[transition-state theory on r²SCAN+rVV10] clean Co(0001) surface, reaction [C4H9S]* + Ru(EtCp)2 → EtCp* + [C4H9S]Ru(EtCp) (Ru(EtCp)2 = bis(ethylcyclopentadienyl)ruthenium) at a full inhibitor layer of butanethiol (bound by BuSH → C4H9S* + ½ H2; 6.1 per nm²), 10 Pa gas pressure, 1.47 nm² cell (remark: not checked against measurements; a structure isn't fully relaxed; a surface atom is drawn up, over an unknown barrier; an inhibitor lifts off the surface, over an unknown barrier; from a constrained structure, not a true saddle; with estimated vibrations): log10 A (s⁻¹), reaction from the adsorbed state, 250 °C = 13.1, log k (base 10, k in s⁻¹) for the surface reaction from the adsorbed state at 250 °C = -53.1
[optB88-vdW//r²SCAN+rVV10] bare C54-TiSi2(001), reaction hexyne → C6H9* + H* (by C-H scission; hexyne = 3-hexyne), 1.57 nm² cell (remark: r2SCAN+rVV10 missed its lab check on barriers; the adsorbed molecule has a nearly broken bond; the slab has a lower form): activation barrier from the adsorbed state = 0.62 eV
[ωB97M-V//r²SCAN+rVV10] β-ZrF4(100), reaction Zr* + F* + HNMe2(g) → Zr(NMe2)* + HF(g) at a top Zr atom (originally bonded to 6 F), 1.54 nm² cell (remark: not checked against measurements): ΔE_rxn for the ligand-uptake step = 0.66 eV
[ωB97M-V//ωB97X-D3(BJ)] dissociative ionization of gaseous Zr(SH) to Zr + SH⁺ + 2 e⁻ by electron impact (remark: not checked against measurements; a ground state's spin is unsure; an atom's spin-orbit lowering may be too small; the neutral has a lower form): Eth (thermochemical, 0 K) = 13.80 eV
[harmonic transition-state theory on optB88-vdW//rev-vdW-DF2] H2O* + I* → HI* + OH* on the Si-terminated IrSi(011) surface (b < a < c) (remark: the same calculation in rev-vdW-DF2 missed its lab check on barriers; a lower minimum lies just before the saddle; probably too high; no saddle, and the path may rise further): log10 k_fwd (s⁻¹ per site, unit coverages) at 200 °C = 10.3, log10 k_fwd (s⁻¹ per site, unit coverages) at 300 °C = 10.9, log10 k_fwd (s⁻¹ per site, unit coverages) at 400 °C = 11.4
[r²SCAN+rVV10] La-substituted m-phase ZrO2 (P21/c) with a La cation fraction of 6.25% and a compensating O-vacancy fraction of 1.56%, in-plane lattice fixed to the polar phase's (001) plane at -1% biaxial strain, most stable orientation of this phase, one Zr30La2O63 special quasirandom structure: ⟨Z*⟩ of La = 4.35 e, ⟨Z*⟩ of Zr = 5.29 e, ⟨Z*⟩ of O = -2.66 e
[r²SCAN+rVV10//rev-vdW-DF2] reaction CuO(dmap)* → CuO* + dmap* on Cu(111), dmap: 1-dimethylamino-2-propoxide (remark: the same calculation in rev-vdW-DF2 missed its lab check): forward activation barrier from the adsorbed reactant = 0.95 eV
[ωB97M-V//ωB97X-D3(BJ)] the gas-phase dissociation SeHPh⁺ → SePh + H⁺ (remark: not checked against measurements): D(0 K) = 8.35 eV
[ωB97M(2)//PBE0-D3(BJ)] gas-phase reaction Cr(acac)3 + NH3 → Cr(NH2)(acac)2 + Hacac, acac: acetylacetonato (remark: not checked against measurements; the saddle lies below the separated products; the barrier from the reactants' complex may be much higher): enthalpy of activation at 298 K (one step, relative to separated reactants) = 133.4 kJ/mol
[DD-r²SCAN] beta-silicon nitride, N_Si, overall spin moment 1 μB when the defect charge is -2, 0 μB when it is -3: (-3/-2) CTL above the VBM = 4.52 eV, (-3/-2) CTL below the CBM = 2.43 eV
[LAK on r²SCAN geometries] Al-doped ZnO (P63mc, 2.78% of Zn sites substituted, 1.2×10²¹ cm⁻³), neutral dopants on a regular lattice, r2SCAN cell of the dopant-free crystal, SOC off (remark: the same calculation in HSE06 missed its lab check): Fermi level with the valence band maximum set to zero = 2.628 eV, blue shift of the absorption edge = 1.301 eV, electron conductivity effective mass = 0.471 m_e, ħω_p = 1.86 eV
[r²SCAN+rVV10] clean TiN(100) surface after uptake of 8.4 O atoms/nm², removal of one surface atom as TiO2(g), surface unit cell of 0.71 nm² (remark: not checked against measurements; a rebuilt layer, which a real surface needn't reach; an upper bound; the slab may be too thin): minimum removal energy over the sites sampled, any ligands coming from the surface = 7.91 eV
[r²SCAN molecular dynamics] α-cristobalite SiO2(101) with 4.9 Si-CH3 per nm², recoil ejection of H from the surface, individual trajectory of hydrogen recoiling perpendicularly outward from the very top of the slab, initial kinetic energy 5.198 eV, 1 H–C bond to the surface, 0 K, 1.63 nm² cell: H height change z(1.79 fs) − z(0) = 0.53 angstrom, H height change z(4.1 fs) − z(0) = 1.04 angstrom, H height change z(7.65 fs) − z(0) = 1.50 angstrom, H height change z(16.76 fs) − z(0) = 2.01 angstrom, H height change z(32.46 fs) − z(0) = 2.53 angstrom
[DFT (PBEsol)] hydroxylated α-Al2O3(0001), with 15.3 bridging OH per nm², band of the torsion of CH3 bonded to Si (3 modes per cell) at the reacting site after the step O-H* + SiMe2(NMe2)2 → O-SiMe2(NMe2)* + HNMe2, 1.4 nm² cell (remark: not checked against measurements; the product may have lower forms; less sure, as it couples to atoms that were held): absolute IR intensity A per cell (E-field perpendicular to the surface) = 13 km/mol
[r²SCAN-D4//ωB97X-D3(BJ)] gas-phase dissociative ionization e⁻ + Cu(nacnac)(PH3) → Cu(nacnac)⁺ + PH3 + 2 e⁻, nacnac: N,N'-dimethyl-2,4-pentanediiminato (remark: not checked against measurements): Eth (thermochemical, 0 K) = 7.99 eV
[r2SCAN meta-GGA] amorphous In-Ga-Zn oxide (In:Ga:Zn = 1:2:1), Ga atom (bonded to 4 O; to 5 O without the defect; 2.76 Å from the defect) at interstitial H (charge +1; as a hydroxyl; nearest metals Ga at 2.4 Å, Ga at 2.4 Å, Ga at 2.7 Å, Ga at 2.8 Å and Ga at 3.2 Å) (remark: not checked against measurements; a learned potential made the glass; includes a lasting rearrangement of the glass; without the cell's charged background, about 0.2 eV higher per unit of positive charge; with the core hole its sign may differ): initial-state Ga 1s core-level binding energy shift relative to the Ga average in the defect-free film = -0.23 eV, change in the atom's initial-state Ga 1s binding energy on introducing the defect = -0.03 eV
[LAK on r²SCAN geometries] amorphous Ga2O3, Ga atom (bonded to 4 O at 1.83 to 1.89 Å) (the lower in coupling of 2 such), no defects, quench #2 (remark: such values missed their lab check; a learned potential made the glass): ⁷¹Ga C_Q = 11.6 MHz
[PBEsol on r²SCAN geometries] tungsten carbide (P-6m2), Co impurity, element-rich limits at μi = μi(pure element) or where a vacancy formation energy reaches zero, other compounds neglected (remark: not checked against measurements): equilibrium activation energy for diffusion by the interstitial mechanism, relative to its most stable site (W-rich limit) = 5.84 eV, equilibrium activation energy for diffusion by the interstitial mechanism, relative to its most stable site (C-rich limit) = 6.33 eV
[binary-encounter-Bethe (BEB) theory on Hartree-Fock orbitals with an ωB97M-V threshold] gaseous FeCpEt(CO), name: carbonyl(cyclopentadienyl)(ethyl)iron (remark: not checked against measurements; Hartree-Fock's electronic state may differ from DFT's; a ground state's spin is unsure): maximum total ionisation cross section by electron impact = 21.6 Å², electron ionization (EI) cross-section peak energy = 83 eV
[HSE06 hybrid DFT] interstitial H2 molecule in InGaZnO4 (amorphous, low density, 5.24 g/cm³), averaged over sites bordering voids, Fermi level at the bottom of the conduction band, H2 gas as reference (remark: a learned potential made the glass; not checked against measurements): formation energy E_f of the intact H2 molecule with charge 0 = -0.03 eV
[rev-vdW-DF2] the reaction Al(C2H5)3* + TiBr4* → Al(C2H5)3Br* + TiBr3* on Al-terminated γ-TiAl(110) (remark: this method puts whole depositions too far uphill): reaction energy for separately adsorbed reactants and products = 0.38 eV
[HSE06 hybrid DFT] silicon dangling bond (three carbon neighbors) with added fluorine near the interface between SiO2 and the polar faces of 4H-SiC (model 3), distance from interface 1 0.7 Å, within 4H-SiC, (0001) Si-face in contact with SiO2 (remark: one site in one model; shallow levels aren't counted; a lower structure may be missing): lowest-energy charge state throughout the 4H-SiC gap = 0.00 e
[harmonic transition-state theory on optB88-vdW//rev-vdW-DF2] the reaction Rh(CH3C(O)CHC(CH2)O)(cod)* → Rh(cod)* + CH3C(O)CHC(CH2)O* on Rh(111), cod: 1,5-cyclooctadiene (remark: the same calculation in rev-vdW-DF2 missed its lab check on barriers): log10 of the forward rate coefficient in s⁻¹ at 200 °C = 11.2, log10 of the forward rate coefficient in s⁻¹ at 300 °C = 11.8, log10 of the forward rate coefficient in s⁻¹ at 400 °C = 12.2, log10 of the reverse rate constant in s⁻¹ at 300 °C, per site at unit coverages = 10.1
[optB88-vdW//rev-vdW-DF2] surface reaction CH3CHCH2_ads → CH3CHCH_ads + H_ads on CoSi(100), Co/Si termination (remark: the same calculation in rev-vdW-DF2 missed its lab check): forward activation barrier from the adsorbed reactant = 1.07 eV, apparent activation barrier, referenced to the gas-phase reactant = -0.22 eV